## platinum palladium nickel silicide PtPdNi₂Si₂ (P4mm, #99), +1.6% uniaxial strain along [001], other dimensions held
MACE-MPA-0 (machine-learned potential) results
E(ε) − E(0): 3.080 meV atom⁻¹
tension-positive uniaxial stress: 4.696 GPa

## cubic perovskite CsCaBr3 (Pm-3m), +0.5% uniaxial strain along [001]
r²SCAN results
E(ε) − E(0): 0.104 meV atom⁻¹
tension-positive uniaxial stress: 0.230 GPa

## wurtzite CdTe (P6₃mc, #186), +1% uniaxial strain along [0001], other dimensions held
bond-order (force field) results
E(ε) − E(0): 0.661 meV atom⁻¹
tension-positive uniaxial stress: 0.623 GPa

## Al3GaP2As2 (Amm2), +1.6% uniaxial strain along [100]
PET-OMAD-S (machine-learned potential) results
E(ε) − E(0): 1.776 meV atom⁻¹
tension-positive uniaxial stress: 1.636 GPa